* antifluorite K2ReBr6 in Fm-3m, +2.4% biaxial strain in the (001) plane: TASK (remark: not the ground state) calculated band gap 2.5 eV